Computed values

Compound & Space group & Case & Theory & Electron-phonon interaction constant λ \\
\hline
Li2Cu & Fmmm & spin-orbit: if heavy & linear response in r2SCAN & 0.33 \\
Mg2B2O & R-3m & spin-orbit: if heavy & linear response in r2SCAN & 0.64 \\
Sc6O5N & Pmmm & - & linear response in r2SCAN & 0.87 \\
ScW2N4 & Pnnm & - & linear response in r2SCAN & 0.74 \\
V3B7 & P6/m & spin-orbit: if heavy & linear response in r2SCAN & 0.18 \\
CoNi4Zn2Si8 & C2/m & spin-orbit: if heavy & linear response in r2SCAN & 0.42 \\
Ti4NbN4 & Cm & - & linear response in r2SCAN & 0.55 \\
YSc2Zr2N5 & C2/m & spin-orbit: if heavy & linear response in r2SCAN & 0.39 \\
Mg3B5C & Cmmm & - & linear response in r2SCAN & 0.42 \\
BiTh3Te2 & P-3m1 & - & linear response in PBEsol & 0.18 \\
α-ThSi2-type SrSi2 & - & spin-orbit: if heavy & linear response in r2SCAN & 0.39 \\
Sc2InSe4 & Cmcm & - & linear response in r2SCAN & 0.38 \\